Simulation summary

Sn segregated at the Σ5 (210)[001] symmetric tilt grain boundary in fcc Ir (one impurity atom per 0.83 nm²) was studied in RPBE (remark: the same calculation in r2SCAN missed its lab check), where its segregation energy from a substitutional site in bulk Ir (negative if bound) (most stable site) equals -1.03 eV.